We ran NEVPT2 on alpha-MgCl2 (R-3m) (ion: Ni2+, site: Mg) and found that its energy of Ni²⁺'s ³T2 band is 0.89 eV, its energy of Ni²⁺'s ³T1(F) band is 1.51 eV and its energy of Ni²⁺'s ³T1(P) band is 3.11 eV.
We ran NEVPT2 on Mg3V2O8 (R-3m) and found that its energy of Ni²⁺'s ³T2 band is 1.02 eV, its energy of Ni²⁺'s ³T1(F) band is 1.74 eV and its energy of Ni²⁺'s ³T1(P) band is 3.35 eV.
When magnesium ditantalate (P-31m) is calculated with NEVPT2, the energy of Ni²⁺'s ³T2 band is 0.67 eV, the energy of Ni²⁺'s ³T1(F) band is 1.15 eV and the energy of Ni²⁺'s ³T1(P) band is 2.89 eV.
When β-dizinc pyrophosphate is calculated with NEVPT2, the energy of Ni²⁺'s ³T2 band is 0.88 eV, the energy of Ni²⁺'s ³T1(F) band is 1.53 eV and the energy of Ni²⁺'s ³T1(P) band is 3.17 eV.